DFT results

HSE06 hybrid DFT gives AsP2Ru3Sc3 [P-62m] a theoretical VBM–CBM gap of 0.00 eV.

HSE06 hybrid DFT gives Nd2O7Tc2 [Fd-3m] (remark: 4f levels left out) a theoretical VBM–CBM gap of 2.83 eV.